Relaxed structures from a DFT study of one Ar atom in amorphous Zr2Al2O7

They can include metastable forms, forms that only their symmetry keeps from distorting, and reference structures, such as a clean host or a free molecule. Many lattices were held, and may come from another functional. Learned potentials proposed many of the starting structures, and made any amorphous part.

A cell of the film (20 Al, 70 O and 20 Zr atoms), relaxed in r2SCAN+rVV10:
110
Lattice="10.8257 0.3642 -0.146 0.3606 10.7993 0.1118 -0.1479 0.1158 10.9302" pbc="T T T"
O 1.829 1.529 0.123
O 6.272 4.746 0.241
O 6.771 1.079 0.318
Zr 4.908 8.735 0.261
O 1.815 8.947 0.289
Al 7.555 10.211 0.318
O 3.613 6.933 0.513
Al 10.821 2.224 0.598
O 0.135 3.725 0.588
Zr 7.354 2.852 0.665
O 9.135 9.689 1.044
Al 7.378 5.755 1.231
Al 4.249 2.585 1.341
O 3.367 4.142 1.319
O 9.141 2.28 1.433
O 1.238 6.089 1.399
O 6.517 9.317 1.521
O 0.468 10.687 1.519
Zr 2.551 10.798 1.496
Al 2.272 7.6 1.565
O 3.638 9.013 2.037
O 5.775 2.882 2.143
O 8.057 4.427 2.061
O 6.388 6.857 2.122
Zr 1.515 4.164 2.308
O 3.495 1.405 2.37
O 0.613 2.268 2.716
O 8.937 7.652 2.821
Zr 10.258 9.572 2.821
O 1.323 8.321 2.904
Al 7.305 8.475 2.868
O 10.588 5.127 3.127
Zr 9.427 3.392 3.196
Al 5.475 6.548 3.596
O 3.807 7.042 3.598
O 8.086 9.94 3.686
O 2.246 10.707 3.666
O 9.941 0.453 3.788
Al 3.076 8.991 3.786
Al 6.019 3.114 3.852
O 2.511 4.663 3.925
Al 3.45 0.999 4.135
O 5.948 4.928 4.22
O 7.568 2.303 4.318
Zr 9.79 6.58 4.327
O 6.306 7.989 4.353
Al 0.686 0.959 4.492
O 8.617 4.906 4.618
O 4.408 10.069 4.559
O 4.818 2.098 4.728
O 10.362 8.672 4.775
O 10.274 2.575 4.933
Zr 8.221 0.367 4.989
O 2.204 1.799 5.238
Zr 2.783 6.119 5.183
O 2.534 8.274 5.316
Al 5.735 9.328 5.403
O 0.722 6.132 5.651
O 6.597 10.797 5.926
Zr 7.192 5.293 5.997
O 8.48 6.959 6.016
O 0.957 10.614 6.186
O 4.657 6.115 6.317
Zr 0.892 8.59 6.337
Al 9.883 3.095 6.51
Zr 5.479 1.812 6.732
O 5.872 3.824 6.711
O 2.6 4.576 6.67
O 8.828 9.852 6.731
Al 2.157 2.727 6.775
O 8.501 3.997 6.971
O 5.667 8.681 7.064
O 0.528 3.484 7.174
Al 8.997 8.155 7.181
Al 4.31 4.502 7.258
O 9.729 1.639 7.468
O 3.807 2.763 7.63
O 2.347 7.197 7.555
O 10.666 7.747 7.58
Al 0.428 0.408 7.749
O 7.206 1.41 7.704
Zr 0.794 5.454 7.69
O 4.784 0.482 8.149
O 1.814 1.397 8.066
Zr 4.476 7.39 8.059
O 7.133 5.744 8.24
Zr 7.024 10.148 8.172
Al 8.376 4.565 8.622
O 7.972 8.254 8.561
O 0.732 9.67 8.677
O 4.145 5.36 8.774
O 9.909 5.403 8.804
Al 8.598 1.607 8.909
O 3.554 8.672 9.283
Zr 3.374 1.381 9.444
Al 7.267 6.992 9.489
Zr 1.611 7.948 9.452
O 8.047 3.196 9.641
O 1.422 5.856 9.613
O 8.567 10.712 9.592
O 5.566 7.177 9.94
O 10.083 1.49 9.992
O 6.31 9.619 10.006
O 10.541 8.135 10.263
O 4.297 2.841 10.488
Zr 10.427 10.241 10.58
Zr 10.491 6.114 10.707
Zr 4.242 5.281 10.752
O 8.281 6.441 10.85
O 3.977 10.738 10.947

A cell of the film with one added Ar (20 Al, 1 Ar, 70 O and 20 Zr atoms), relaxed in r2SCAN+rVV10:
111
Lattice="10.8683 -0.01 0.0486 -0.01 10.9929 -0.0074 0.0486 -0.0073 10.4312" pbc="T T T"
Al 2.064 6.789 0.192
O 5.615 10.23 0.172
Al 2.624 1.532 0.336
O 3.83 6.15 0.286
O 0.256 7.18 0.338
O 2.466 8.536 0.324
Zr 7.626 10.092 0.353
O 2.008 3.133 0.973
O 10.828 4.615 1.042
O 9.446 9.078 1.13
O 6.879 3.945 1.239
Al 7.233 6.569 1.413
Zr 3.923 10.006 1.404
O 3.945 1.224 1.542
Zr 0.656 9.202 1.57
Zr 8.245 2.402 1.733
O 7.676 0.363 1.946
Al 10.621 6.165 1.855
O 1.979 10.541 1.943
O 1.867 6.053 2.011
O 8.88 6.489 1.999
O 7.094 8.322 1.962
Zr 3.955 5.923 2.205
O 4.258 8.111 2.265
O 10.195 2.364 2.417
Zr 1.027 3.633 2.596
O 4.526 3.978 2.579
O 6.058 6.041 2.676
Al 4.534 2.193 2.841
Al 6.314 4.217 2.956
O 0.146 7.637 2.976
O 5.287 10.414 2.98
O 6.313 2.139 3.165
Zr 8.906 8.438 3.156
O 10.331 10.061 3.241
O 8.09 3.911 3.418
Al 6.84 0.259 3.557
O 10.649 5.19 3.632
Zr 5.579 8.464 3.743
O 1.384 1.981 3.787
Zr 10.518 0.922 3.884
O 8.526 1.307 4.139
O 2.289 4.376 4.141
O 3.532 6.612 4.204
O 7.425 9.551 4.182
Al 8.993 5.154 4.292
O 3.92 1.957 4.445
Zr 1.42 6.402 4.354
Ar 2.233 10.298 4.523
O 8.461 6.815 4.559
O 6.016 4.197 4.873
Zr 7.416 2.647 5.239
Al 2.4 2.773 5.179
O 4.62 9.466 5.272
O 6.419 0.657 5.35
Zr 4.437 5.312 5.483
O 5.931 7.127 5.507
O 1.382 7.995 5.607
O 9.186 8.845 5.85
O 10.666 0.323 5.857
O 8.742 4.322 5.856
Zr 4.409 0.627 6.004
Al 7.72 7.55 6.035
O 0.719 2.966 6.057
O 1.228 5.705 6.309
O 3.456 3.851 6.402
O 2.536 1.373 6.454
Zr 0.144 9.362 6.513
Zr 7.969 10.506 6.69
O 8.259 1.653 6.797
Al 0.802 1.369 6.957
O 3.746 6.501 6.998
Zr 4.736 8.465 7.018
O 6.884 8.843 7.045
Al 0.86 4.267 7.203
O 5.075 1.974 7.38
Al 1.882 7.075 7.352
Al 8.752 4.848 7.547
O 8.055 6.51 7.524
O 4.639 10.411 7.678
O 0.228 7.754 7.889
O 2.754 8.624 7.856
O 1.154 10.748 7.92
Al 3.748 3.188 8.078
O 9.601 9.959 8.097
O 10.447 1.779 8.322
O 10.325 4.59 8.285
O 7.601 3.897 8.438
O 1.88 3.552 8.464
O 7.2 0.069 8.555
O 5.316 7.365 8.714
Zr 8.274 1.898 8.828
O 4.896 4.479 8.821
Al 4.078 6.061 8.905
O 2.244 6.244 8.94
Al 7.003 7.087 8.88
Al 2.195 9.69 9.148
Zr 5.144 0.727 9.196
Al 10.721 0.251 9.302
O 3.749 2.169 9.506
Zr 9.978 8.253 9.485
O 7.967 8.305 9.649
Zr 0.352 3.272 9.921
Al 6.464 4.084 9.864
O 6.535 2.168 9.959
O 0.503 9.7 9.963
O 3.238 10.841 9.977
O 9.129 0.397 10.188
O 6.962 5.921 10.207
O 0.949 1.296 10.276
O 9.182 2.923 10.423

A cell of the film with one added Ar (20 Al, 1 Ar, 70 O and 20 Zr atoms), relaxed in r2SCAN+rVV10:
111
Lattice="10.8683 -0.01 0.0486 -0.01 10.9929 -0.0074 0.0486 -0.0073 10.4312" pbc="T T T"
O 9.12 2.963 0.109
Al 2.706 1.546 0.257
O 3.828 6.22 0.312
Al 2.074 6.841 0.262
O 5.71 10.158 0.309
O 0.288 7.132 0.364
Zr 7.776 10.031 0.464
O 2.419 8.467 0.891
O 2.151 3.124 0.996
O 0.021 4.614 1.095
O 9.49 8.984 1.181
O 4.149 1.245 1.32
O 6.969 3.929 1.29
Zr 3.928 9.854 1.398
Al 7.296 6.555 1.473
Zr 0.705 9.292 1.66
Al 10.676 6.18 1.909
O 7.155 8.302 1.927
Zr 8.409 2.385 1.965
O 7.701 0.331 2.083
O 1.914 5.945 2.107
O 8.93 6.444 2.101
Zr 4.009 5.904 2.209
O 4.482 8.023 2.169
O 10.458 2.298 2.319
O 4.612 3.964 2.489
O 2.283 10.479 2.527
Zr 1.169 3.648 2.637
Al 4.661 2.196 2.709
O 6.116 6.049 2.742
Al 6.371 4.244 2.99
O 0.202 7.674 2.988
O 10.198 10.165 3.142
O 5.085 10.454 3.139
O 6.398 2.128 3.21
Zr 8.929 8.442 3.184
O 8.131 4.019 3.455
Al 6.726 0.151 3.587
O 10.745 5.185 3.726
Zr 5.573 8.336 3.783
O 1.512 2 3.852
Zr 10.699 0.855 4.027
O 8.863 1.71 4.078
O 7.303 9.401 4.107
O 3.647 6.639 4.181
O 3.922 1.859 4.253
O 2.511 4.38 4.276
Al 9.063 5.222 4.34
Zr 1.503 6.43 4.379
Zr 3.085 10.964 4.532
O 8.517 6.865 4.625
O 5.993 4.202 4.889
O 1.232 10.362 4.865
Zr 7.56 2.666 5.22
O 4.215 9.3 5.163
O 6.926 0.579 5.299
Al 2.518 2.77 5.275
Zr 4.397 5.272 5.513
O 5.96 7.206 5.539
O 1.483 7.965 5.585
O 9.206 8.959 5.799
O 8.787 4.39 5.899
Al 7.759 7.682 6.048
O 10.27 0.466 6.055
O 2.484 1.174 6.189
O 0.825 3.006 6.176
O 1.333 5.7 6.364
Zr 0.211 9.438 6.413
O 3.505 3.764 6.574
Zr 8.13 10.67 6.752
Al 0.723 1.394 6.943
O 8.268 1.854 6.948
Ar 5.417 2.019 6.931
O 3.854 6.526 7.028
Zr 4.823 8.575 6.979
O 6.905 9.021 6.983
Al 0.78 4.348 7.289
Al 1.923 7.159 7.325
O 8.01 6.586 7.527
Al 8.702 4.919 7.582
O 2.804 8.723 7.698
O 0.261 7.799 7.793
O 4.531 10.5 7.847
O 1.213 10.901 7.905
O 9.734 10.021 8.166
O 10.488 1.823 8.444
Al 3.506 3.504 8.352
O 10.252 4.65 8.351
Al 2.81 10.313 8.384
O 7.582 3.987 8.53
O 7.213 0.145 8.655
O 1.789 3.788 8.656
O 5.366 7.514 8.743
Al 4.131 6.234 8.943
Al 7.049 7.158 8.94
Zr 8.307 1.969 8.954
O 4.829 4.556 8.973
O 2.322 6.472 8.966
O 3.678 1.993 9.183
Al 10.793 0.221 9.369
Zr 5.29 0.632 9.446
Zr 10.133 8.291 9.469
O 8.085 8.359 9.614
O 6.42 2.268 9.897
Al 6.492 4.153 9.962
Zr 0.31 3.231 10.075
O 0.531 9.713 10.092
O 3.215 10.733 10.06
O 9.181 0.416 10.291
O 6.942 5.985 10.265
O 1.025 1.274 10.353

A cell of the film with one added Ar (20 Al, 1 Ar, 70 O and 20 Zr atoms), relaxed in r2SCAN+rVV10:
111
Lattice="10.8683 -0.01 0.0486 -0.01 10.9929 -0.0074 0.0486 -0.0073 10.4312" pbc="T T T"
Al 2.105 6.83 0.228
O 5.648 10.27 0.174
Al 2.687 1.591 0.314
O 3.821 6.124 0.295
O 2.547 8.574 0.316
Zr 7.639 10.12 0.319
O 0.351 7.289 0.471
O 2.075 3.199 0.923
O 0.074 4.661 1.005
O 9.429 9.046 1.124
O 6.955 3.934 1.195
Zr 3.936 9.982 1.442
Al 7.209 6.557 1.46
O 3.881 1.187 1.587
Zr 8.32 2.37 1.684
Zr 0.712 9.194 1.664
Al 10.673 6.185 1.921
O 7.716 0.335 1.95
O 7.103 8.297 1.984
O 1.908 6.122 2.08
O 8.879 6.417 2.097
Zr 3.992 5.888 2.21
O 4.355 8.058 2.217
O 10.241 2.39 2.421
O 2.152 10.223 2.419
O 4.569 3.924 2.49
Zr 1.095 3.65 2.58
O 6.075 5.983 2.713
Al 4.575 2.158 2.82
Al 6.343 4.164 2.911
O 0.115 7.66 3.041
O 5.33 10.41 2.994
O 6.358 2.117 3.129
Zr 8.886 8.454 3.148
O 10.314 10.113 3.193
O 8.116 3.884 3.372
Al 6.893 0.241 3.557
O 10.703 5.197 3.641
O 1.49 1.937 3.672
Zr 5.543 8.473 3.762
Zr 10.591 0.934 3.894
O 8.577 1.286 4.135
O 2.385 4.37 4.119
Al 8.985 5.207 4.18
O 3.572 6.628 4.203
O 7.435 9.529 4.209
Zr 1.467 6.469 4.347
O 4.003 1.944 4.431
O 8.463 6.856 4.576
O 5.999 4.165 4.841
Al 2.457 2.691 5.102
Zr 7.453 2.651 5.19
O 4.419 9.47 5.228
O 6.46 0.628 5.349
Zr 4.418 5.268 5.467
O 5.896 7.163 5.497
O 1.432 8.091 5.574
O 8.704 4.344 5.748
O 10.747 0.263 5.837
Zr 4.41 0.552 5.937
O 0.775 2.878 5.949
O 9.191 8.869 5.938
Al 7.688 7.579 6.031
O 2.526 1.205 6.29
O 1.254 5.726 6.279
O 3.439 3.786 6.37
Zr 0.181 9.351 6.557
Zr 7.968 10.52 6.683
O 8.297 1.685 6.779
Al 0.852 1.314 6.939
O 3.726 6.457 7.003
Zr 4.687 8.452 6.985
O 6.832 8.894 6.997
Al 0.92 4.201 7.066
O 5.051 1.934 7.351
Al 8.726 4.843 7.429
Al 1.881 7.047 7.4
O 7.943 6.489 7.477
O 4.637 10.386 7.671
O 0.237 7.739 7.934
O 2.744 8.598 7.888
Al 3.801 3.176 8.049
O 10.328 4.415 8.036
O 1.202 10.745 7.965
O 9.655 9.988 8.187
O 10.512 1.748 8.313
O 1.913 3.496 8.379
O 7.613 3.936 8.434
O 7.247 0.091 8.552
O 5.27 7.398 8.694
Zr 8.33 1.948 8.801
O 4.903 4.485 8.782
Al 4.073 6.058 8.912
Al 6.953 7.103 8.892
O 2.226 6.219 8.982
Zr 5.175 0.715 9.158
Al 2.229 9.694 9.185
Al 10.755 0.27 9.342
O 3.818 2.193 9.506
Zr 9.994 8.338 9.532
O 7.951 8.34 9.602
Al 6.445 4.089 9.85
O 6.568 2.175 9.921
Zr 0.434 3.28 9.881
Ar 9.341 5.819 9.861
O 3.238 10.871 10.027
O 0.555 9.759 10.061
O 9.148 0.491 10.239
O 0.99 1.326 10.327
O 6.766 5.975 10.262
O 9.27 2.989 10.383

A cell of the film with one added Ar (20 Al, 1 Ar, 70 O and 20 Zr atoms), relaxed in r2SCAN+rVV10:
111
Lattice="10.8683 -0.01 0.0486 -0.01 10.9929 -0.0074 0.0486 -0.0073 10.4312" pbc="T T T"
Al 2.052 6.83 0.129
O 3.858 6.412 0.179
O 5.573 10.296 0.198
Al 2.549 1.527 0.29
O 0.238 7.173 0.289
O 2.397 8.586 0.38
Zr 7.572 10.082 0.384
Ar 4.267 3.874 0.599
O 1.87 3.101 0.926
O 10.753 4.608 1.02
O 9.433 9.089 1.136
O 6.885 3.962 1.267
Al 7.227 6.635 1.344
Zr 3.868 10.087 1.495
O 3.816 1.325 1.606
Zr 0.663 9.209 1.598
Zr 8.223 2.449 1.785
Al 10.584 6.172 1.798
O 7.643 0.426 1.931
O 1.903 6.012 1.921
O 8.86 6.54 1.931
O 7.075 8.382 1.926
Zr 4 6.106 2.132
O 4.303 8.175 2.24
O 2.024 10.376 2.336
O 10.164 2.394 2.446
Zr 0.969 3.66 2.582
O 6.082 6.086 2.605
Al 4.498 2.272 2.918
O 0.146 7.633 2.919
Al 6.346 4.304 3.028
O 5.278 10.516 3.001
O 4.514 4.165 3.093
Zr 8.888 8.446 3.133
O 6.276 2.214 3.197
O 10.279 10.06 3.249
O 8.088 3.945 3.457
Al 6.848 0.322 3.564
O 10.626 5.228 3.578
O 1.365 1.967 3.733
Zr 5.564 8.565 3.76
Zr 10.507 0.915 3.876
O 8.497 1.33 4.136
O 3.469 6.63 4.111
O 2.178 4.379 4.184
O 7.411 9.587 4.156
Al 9.018 5.16 4.324
Zr 1.409 6.442 4.315
O 3.87 1.957 4.473
O 8.456 6.813 4.532
O 6.108 4.285 5.035
Al 2.302 2.71 5.152
O 4.384 9.502 5.196
Zr 7.404 2.669 5.293
Zr 4.308 5.151 5.314
O 6.396 0.656 5.355
O 5.907 7.243 5.399
O 1.411 8.096 5.542
O 10.67 0.305 5.826
O 9.156 8.847 5.817
Zr 4.334 0.577 5.94
O 8.813 4.31 5.868
Al 7.691 7.569 5.986
O 0.67 2.94 6.061
O 2.437 1.229 6.322
O 1.125 5.751 6.267
O 3.332 3.788 6.353
Zr 0.124 9.363 6.478
Zr 7.936 10.505 6.665
O 8.258 1.644 6.804
O 3.674 6.486 6.847
Zr 4.668 8.444 6.924
Al 0.76 1.345 6.958
O 6.832 8.864 6.992
Al 0.848 4.278 7.174
O 5.009 1.95 7.317
Al 1.856 7.079 7.314
Al 8.77 4.871 7.536
O 8.045 6.526 7.476
O 4.574 10.379 7.651
O 0.21 7.775 7.864
O 2.744 8.587 7.902
O 1.127 10.738 7.931
Al 3.735 3.177 8.007
O 9.569 9.962 8.066
O 10.411 1.764 8.325
O 10.328 4.606 8.293
O 1.843 3.527 8.44
O 7.627 3.906 8.415
O 7.135 0.07 8.523
O 4.879 4.517 8.62
O 5.311 7.351 8.568
Zr 8.224 1.87 8.835
Al 4.052 6.092 8.787
Al 6.984 7.101 8.816
O 2.215 6.208 8.888
Zr 5.105 0.689 9.137
Al 2.162 9.693 9.155
Al 10.669 0.226 9.291
O 3.634 2.076 9.38
Zr 9.954 8.269 9.474
O 7.931 8.3 9.644
Al 6.501 4.113 9.814
O 6.441 2.22 9.872
Zr 0.291 3.259 9.895
O 0.471 9.696 9.971
O 9.068 0.347 10.149
O 3.171 10.835 10.061
O 6.92 5.932 10.157
O 0.872 1.244 10.304
O 9.13 2.877 10.433
